MgB2O4 (space group Pbcn) by r2SCAN+rVV10 => static relative permittivity 7
V2CaO6 (space group C2/m, monoclinic) by r2SCAN+U => static relative permittivity 11 [experiment: static permittivity = 10.2 (monoclinic, ceramic, microwave frequency, 95.5% dense)]
Sn2CdMgP4 (space group I-4, tetragonal) by HSEsol => static relative permittivity 11
K3MnO3 (space group P21/c) by r2SCAN, with HSE06's ε∞ => static relative permittivity 8
Ba2GeO4 (space group I4/mmm, tetragonal) by r2SCAN0 => static relative permittivity 29
Al2SeS2 (space group I4_1md, tetragonal) by r2SCAN+rVV10 => static relative permittivity 7
rhombohedral double perovskite BiBa2SbO6 by r2SCANh => static relative permittivity 30
CrNa2RbO4 (space group I-42m, tetragonal) by r2SCAN+U, with HSE06's ε∞ => static relative permittivity 7
NiGeB2O6 (space group R-3, rhombohedral) by r2SCAN+U, with HSE06's ε∞ => static relative permittivity 8
Dy2Ge2O7 (space group C2/m, monoclinic) by DFT-HSE06 => static relative permittivity 11
C-type Sc2O3 by r2SCAN0 => static relative permittivity 14 [experiment: static permittivity = 14 (bixbyite)]
AlNiTeO6 (space group Pc, monoclinic) by r2SCAN+U, with HSE06's ε∞ => static relative permittivity 11